formula; theory; remark; dielectric constant κ (static)
glassy Hf0.65Zr0.35ON0.667; r2SCAN; a learned potential made the glass; 25.2
glassy Ge15Te10Se75; r2SCAN; a learned potential made the glass; 9.96
glassy 83SiO2·13.5B2O3·3.5Al2O3; r2SCAN; a learned potential made the glass; 3.76
glassy 56.2In2O3·34.4SiO2·9.4GeO2; r2SCAN; a learned potential made the glass; 12.2
glassy 80.2Ta2O5·19.8HfO2; r2SCAN; a learned potential made the glass; 18.4
amorphous Ge27Sb20As13Se40; r2SCAN; a learned potential made the glass; 19.5
glassy 68.7SiO2·28.7MgO·2.6Al2O3; r2SCAN; a learned potential made the glass; 5.66
amorphous Si68Ge26P6 oxide; r2SCAN; a learned potential made the glass; 4.34
glassy Si0.83B0.17O0.23N1.123; r2SCAN; a learned potential made the glass; 7.42
glassy 26.2Nb2O5·46.2ZrO2·15.4Y2O3·12.3Sc2O3; r2SCAN; a learned potential made the glass; 22.7
glassy 57SnO2·29SiO2·14WO3; r2SCAN; a learned potential made the glass; 9.58
amorphous Sn72W18Si10 oxide; r2SCAN; a learned potential made the glass; 12.2
glassy 49.6Ta2O5·45HfO2·5.4La2O3; r2SCAN; a learned potential made the glass; 18.2
glassy 59.5SiO2·19Al2O3·21.4ZrO2; r2SCAN; a learned potential made the glass; 7.19
glassy 64.9TiO2·26.4Ta2O5·8.8Nb2O5; r2SCAN; a learned potential made the glass; 24.0
glassy 50B2O3·16.7Al2O3·33.3ZnO; r2SCAN; a learned potential made the glass; 6.31
glassy Al0.82Zr0.18O0.914N0.45; r2SCAN; a learned potential made the glass; 12.3
glassy Al0.56Hf0.44O0.688N0.688; r2SCAN; a learned potential made the glass; 16.0
amorphous Ti53La47 oxide; r2SCAN; a learned potential made the glass; 25.3
glassy 80HfO2·9.2SiO2·2.6Al2O3·8.2TeO2; r2SCAN; a learned potential made the glass; 17.3
glassy Ge25Si8Se33S34; r2SCAN; a learned potential made the glass; 6.85
glassy 88.9ZnO·11.1Al2O3; r2SCAN; a learned potential made the glass; 10.8
glassy 46.7ZrO2·42.2TiO2·11.1Al2O3; r2SCAN; a learned potential made the glass; 22.8
glassy 43.8In2O3·32.8MgO·12.5Ga2O3·10.9SnO2; r2SCAN; a learned potential made the glass; 14.6